Computed values

Within r2SCAN, monoclinic MgZr5In6 (C2/m, monoclinic) is found to have a states at the Fermi level of 0.50 per eV per atom.